Computed values

According to DFT (r2SCAN), SrScRuO6 in P312 has a PDOS(E_F) of strontium 4d orbitals per eV per atom of Sr of 0.072, a PDOS(E_F) of scandium 3d orbitals per eV per atom of Sc of 0.069, a PDOS(E_F) of ruthenium 4d orbitals per eV per atom of Ru of 1.16 and a PDOS(E_F) of oxygen 2p orbitals per eV per atom of O of 0.26.
According to DFT (r2SCAN), orthorhombic TiCr2B4 in #71 has an ε″ (interband, 3 eV) of 15 and an ε″ (interband, 5 eV) of 11.
According to r2SCAN+rVV10, triclinic C18H18ClN3O4 in #1 has a formation energy of -0.21 eV per atom.
According to DFT (r2SCAN), tetragonal VCr2PtN in #123 has an ε_1 at 633 nm of 2.9 and an imaginary part of the relative permittivity at 633 nm of 23.